Computed values

We ran r2SCAN+rVV10 on orthorhombic Zr3AlN(010) deposited on orthorhombic Sr2Nb2O7(010) and found that its minimum distance across the interface d_min is 2.02 angstrom and its interface dipole potential step ΔV is 0.39 eV.
When the interface between RuAl(110) and rhombohedral perovskite-structured LaAlO3(10−14) is calculated with r2SCAN+rVV10 with HSE06 band edges, the φBn is 1.66 eV.